ωB97M-V/SMD//B3LYP-D4 with no outer waters run on aqueous [SbCl5(H2O)], octahedral, singlet finished: minimum antimony–chlorine Wiberg bond index = 0.67, maximum Sb–Cl Wiberg bond index = 0.69, WBI(Sb–OH₂) = 0.29